Simulation summary

r2SCAN with independent particles and HSE06's gap, at 589 nm predicts that Bi12RuO20 [R3] (gap: HSE06, wavelength: 589, thickness: 500) has a refractive index at 589 nm (for photon energies below the direct gap) of 2.52 and an optical birefringence at λ = 589 nm (provided ħω is below the direct bandgap) of 0.073.
r2SCAN with independent particles and HSE06's gap, at 589 nm predicts that TiZn₄Ge₂SiN₈ [P2] (gap: HSE06, wavelength: 589, thickness: 500) has a refractive index at 589 nm (for photon energies below the direct gap) of 2.40 and an optical birefringence at λ = 589 nm (provided ħω is below the direct bandgap) of 0.034.
r2SCAN+rVV10 with independent particles and HSE06's gap, at 589 nm predicts that CdOHCl [R3m] (gap: HSE06, wavelength: 589, thickness: 500) has a refractive index at 589 nm (for photon energies below the direct gap) of 1.86 and an optical birefringence at λ = 589 nm (provided ħω is below the direct bandgap) of 0.019.
r2SCAN with independent particles and HSE06's gap, at 589 nm gives Na4Ga3Ge3O12(OH) [R3c] (gap: HSE06, wavelength: 589, thickness: 500) a refractive index at 589 nm (for photon energies below the direct gap) of 1.58 and an optical birefringence at λ = 589 nm (provided ħω is below the direct bandgap) of 0.001.
r2SCAN+rVV10 with independent particles and HSE06's gap, at 589 nm predicts that In₂LiK₅NHS₅ [P1] (gap: HSE06, wavelength: 589, thickness: 500) has a refractive index at 589 nm (for photon energies below the direct gap) of 2.00 and an optical birefringence at λ = 589 nm (provided ħω is below the direct bandgap) of 0.056.
r2SCAN with independent particles and HSE06's gap, at 589 nm predicts that AlZn₂Cd₂LiS₆ [P1] (gap: HSE06, wavelength: 589, thickness: 500) has a refractive index at 589 nm (for photon energies below the direct gap) of 2.29 and an optical birefringence at λ = 589 nm (provided ħω is below the direct bandgap) of 0.028.
r2SCAN with independent particles and HSE06's gap, at 589 nm predicts that Cs2RbLuH6 [Fm-3m] (gap: HSE06, wavelength: 589, thickness: 500) has a refractive index at 589 nm (for photon energies below the direct gap) of 1.76 and an optical birefringence at λ = 589 nm (provided ħω is below the direct bandgap) of 0.000.
r2SCAN with independent particles and HSE06's gap, at 589 nm gives Sn₃HfO₈ [Pmmm] (gap: HSE06, wavelength: 589, thickness: 500) a refractive index at 589 nm (for photon energies below the direct gap) of 2.00 and an optical birefringence at λ = 589 nm (provided ħω is below the direct bandgap) of 0.088.
r2SCAN with independent particles and HSE06's gap, at 589 nm predicts that ordered In₁.₅Al₀.₅O₃ [R3̄] (gap: HSE06, wavelength: 589, thickness: 500) has a refractive index at 589 nm (for photon energies below the direct gap) of 1.97 and an optical birefringence at λ = 589 nm (provided ħω is below the direct bandgap) of 0.016.
r2SCAN+rVV10 with independent particles and HSE06's gap, at 589 nm gives Be₃ReO₃HN₂ [Pm] (gap: HSE06, wavelength: 589, thickness: 500) a refractive index at 589 nm (for photon energies below the direct gap) of 2.54 and an optical birefringence at λ = 589 nm (provided ħω is below the direct bandgap) of 0.457.
r2SCAN with independent particles and HSE06's gap, at 589 nm gives Sn₂GeO₆ [P4₂/mnm] (gap: HSE06, wavelength: 589, thickness: 500) a refractive index at 589 nm (for photon energies below the direct gap) of 1.97 and an optical birefringence at λ = 589 nm (provided ħω is below the direct bandgap) of 0.072.
r2SCAN+U with independent particles and HSE06's gap, at 589 nm gives Ti₁₁Ca₁₂H₂O₃₃ [P1] (gap: HSE06, wavelength: 589, thickness: 500) a refractive index at 589 nm (for photon energies below the direct gap) of 2.24 and an optical birefringence at λ = 589 nm (provided ħω is below the direct bandgap) of 0.024.
r2SCAN with independent particles and HSE06's gap, at 589 nm gives ordered MgSe₀.₅S₀.₅ [Pnma] (gap: HSE06, wavelength: 589, thickness: 500) a refractive index at 589 nm (for photon energies below the direct gap) of 2.11 and an optical birefringence at λ = 589 nm (provided ħω is below the direct bandgap) of 0.022.